Calculated properties

At the DFT-PBE level, the (100) surface of Pb2Be2MgS5 (C2/m) (12.9 Å film) shows an EA of 4.5 eV.
According to DFT-PBEsol, the (11-20) surface plane of MgInAlO4 (R3m) (4.9 Å film) has an EA of 3.9 eV.